DFT results

HSE gives O interstitial in amorphous In-Zn-O (In:Zn = 5:1) (at a site where it rests at charge 0 as a peroxide ion, with O bonded to Zn at 1.98 Å, Zn at 2.05 Å, In at 2.22 Å, and O bonded to Zn at 2.01 Å, In at 2.42 Å, In at 2.44 Å) (remark: a learned potential made the glass; not checked against measurements, and a related check on crystals missed; a single hole may be bound too weakly; one site in one model) an E_c − ε(0/-) of -0.14 eV and an ε(0/-) − E_v of 2.05 eV.
rev-vdW-DF2//r2SCAN+rVV10 predicts that SiHCl3 over fluorinated β-Ga2O3(010) bearing F at 2.9 nm⁻² in terminal and 8.7 nm⁻² in bridging sites (molecular adsorption, coverage 0.73 nm⁻²) (remark: not checked against measurements; the surface is metastable, as it has a lower form; at best metastable, as a reacted form is lower in r2SCAN+rVV10) has an adsorption energy, defined as E(adsorbate/surface) − E(surface) − E(free adsorbate) of -0.63 eV.
DFT-LDA gives wurtzite Al0.67Sc0.33N with B on 4.17% of the cation sites (stress-free, one quasi-random Al30Sc16B2N48 cell) (remark: not checked against measurements) a lattice constant a of 3.247 angstrom and a lattice constant c of 4.840 angstrom.
r²SCAN predicts that a Zn atom (bonded to 4 O; 3.73 Å from the defect) at an O vacancy holding one H (charge -1; as H on metal; the missing O was bonded to 4 Zn; nearest metals Zn at 1.7 Å, Zn at 2.1 Å, Zn at 2.2 Å, Zn at 2.7 Å and Ga at 3.1 Å) in amorphous Ga-Zn oxide (Ga:Zn = 1:5) (remark: not checked against measurements; a learned potential made the glass; it may ionize in a larger cell; metals trap two of the electrons, and in HSE06 such forms are almost never as stable as charge +1; without the cell's charged background, about 0.2 eV higher per unit of positive charge; with the core hole its sign may differ) has an initial-state chemical shift of the Zn 1s binding energy from its mean in the defect-free film of 0.29 eV and a Zn 1s binding energy shift in the initial-state approximation, relative to the same atom without the defect of 0.08 eV.
PBEsol ΔSCF on r2SCAN geometries predicts that a substitutional aluminum impurity at the hafnium site (Al_Hf) in monoclinic hafnia (#14) (charge -1, atom: O with 3 Hf at 2.05 to 2.10 Å, 2.8 Å from the defect) (remark: such values missed their lab check) has an O 1s binding energy shift with respect to the corresponding site in the pristine bulk of -0.82 eV and an O 1s binding energy minus its site-averaged value in the defect-free lattice of -0.58 eV.
RPBE//rev-vdW-DF2 gives the reaction Ni(dmap)2(g) + 2 SiH3Cl(g) → NiSi2(s) + CH3N(CH3)CH2C(CH3)O(g) + CH3CHCH2(g) + CH3NCH2(g) + 2 H2(g) + 2 HCl(g) + H2O(g) (dmap: 1-dimethylamino-2-propoxide) (remark: this method missed its lab check, putting depositions too far uphill) an E_elec(products) − E_elec(reactants) of 0.56 eV, a Δ_rG at 200 °C, p_i = 1 bar for every gas of -3.66 eV, a Δ_rG at 300 °C, p_i = 1 bar for every gas of -4.45 eV and a Δ_rG at 400 °C, p_i = 1 bar for every gas of -5.25 eV.
rev-vdW-DF2 predicts that the conversion of MoO2(NH)Br* and H* to MoO2(NH)* and HBr* on the mixed Mo–N termination of β-Mo2N(001) (remark: this method puts whole depositions too far uphill; the program warned about an electronic state) has a ΔE of reaction with adsorbates at infinite separation of 2.14 eV.
LAK on r2SCAN geometries gives an O atom (bonded to 2 In and 1 Ga; to 3 In and 1 Ga without the defect; 3.62 Å from the defect) at an O vacancy (charge +2; the missing O was bonded to 1 In, 1 Ga and 1 Zn; nearest metals Zn at 2.1 Å, In at 2.5 Å, Ga at 3.0 Å, Ga at 3.1 Å and Ga at 3.5 Å) in amorphous InGaZnO4 cooled from the melt at 270 K/ps (remark: such values missed their lab check; a learned potential made the glass) a C_Q(¹⁷O) of 3.90 MHz.
HSE gives a substitutional boron impurity at the silicon site (B_Si) in beta-silicon nitride (#176) (charge 0, spin 1/2, about Cs symmetry, nucleus: N with 1 B at 1.58 Å and 2 Si at 1.73 Å, 2.64 Å from the atom with the most spin, mean of 2 alike) an atomic p spin population ρ_p (PAW sphere) of 0.015 electrons.
HSE06 on r2SCAN+rVV10 geometries predicts that the rutile phase of TiO2 (C2/c film, (111) orientation, epitaxially clamped to WO2) (remark: not checked against measurements) has a theoretical bandgap energy of 3.65 eV.
r2SCAN+rVV10 gives the band of the antisymmetric Mo-F stretch of F bonded to Mo (mixed with the bend of OH bonded to two Al; the lower in wavenumber of 2 such; one mode per cell) at the reacting site after the step O-H* + MoF6 → O-MoF5* + HF on OH-terminated α-Al2O3(0001) with 15.3 bridging OH nm⁻² (computational cell 1.4 nm² in area) (remark: the product may have lower forms; less sure, as it couples to atoms that were held) a contrib. of named motion to band of 46 %.
r2SCAN molecular dynamics predicts that one impact of a neutral 5 eV H atom on monolayer of MoS2 (incident along the normal, on a line that passes 1.44 Å from S at the top and 1.89 Å from S at the top, slab at 0 K) (remark: not checked against measurements; the error in the total energy is over a tenth of the energy lost; one trajectory, not a mean) has a kinetic energy of the transmitted H of 4.83 eV and a share of its energy that the transmitted H keeps of 96.6 %.